First-principles data

- SrCu2P4 (I4/mmm): HSEsol volume 18.1 Å³ per atom
- TlLuCo2O6 (Pmc2_1): r²SCAN volume 10.2 Å³ per atom